crystal; space group; functional; remark; phonon-limited resistivity at 300 K [μΩ cm]
KBaAu₄; P6/mmm, no. 191; r²SCAN; -; 19.6
ScCuAl4; I4/mmm; r²SCAN; -; 15.2
Ca2InN; Cmcm; r²SCAN; -; 103.4
Hf₃Be₂C₄; R3̄m, no. 166; r²SCAN; -; 16.3
Ti₃RuOs₂; P3̄m1, no. 164; r²SCAN; -; 4.6
Zr3TiNbBeB9; P3m1; r²SCAN; -; 8.8
Cs₆SBr; C2/m, no. 12; r²SCAN; relaxed again to a b axis 6% longer than its try's; 40.2
ScMgAu₂; Fm3̄m, no. 225; r²SCAN; -; 12.7
Rh₄Zn₃Al; Im3̄m, no. 229; PBEsol; -; 4.7
Sc₃P₂S; Immm, no. 71; r²SCAN; -; 13.8
SrC₆F; P6₃/mmc, no. 194; r²SCAN; -; 8.6
MgCuSn; F4̄3m, no. 216; r²SCAN; -; 5.8